(10-10) Li2Fe3SbO8 surface (space group No. 186); r2SCAN+U; ionisation energy 5.7 eV
(0001) Ge4As2Te7 surface (space group No. 166); r2SCAN+D4; ionisation energy 4.4 eV
MgHgS2 (space group P-4m2), (001) surface; r2SCAN+rVV10; ionisation energy 6.3 eV
(110) GeVF5 surface (space group No. 15); r2SCAN; ionisation energy 5.1 eV
(101) NbBO4 surface (space group No. 141); r2SCAN; ionisation energy 7.4 eV
(110) Na3Ga3Te2O12 surface (space group No. 230); r2SCAN; ionisation energy 4.4 eV
(110) BaReN3 surface (space group No. 15); r2SCAN; ionisation energy 4.7 eV
(013) Lu2WO6 surface (space group No. 13); r2SCAN; ionisation energy 6.6 eV
RbBa4Sb3O (space group I4/mcm), (100) surface; r2SCAN+rVV10; ionisation energy 2.5 eV
(010) AgZnInTe3 surface (space group No. 8); r2SCAN+rVV10; ionisation energy 5.3 eV
(10-10) wurtzite beryllium monoxide surface (space group No. 186); r2SCAN; ionisation energy 7.3 eV
AgCdInS3 (space group I-42d), (110) surface; r2SCAN+rVV10; ionisation energy 6.1 eV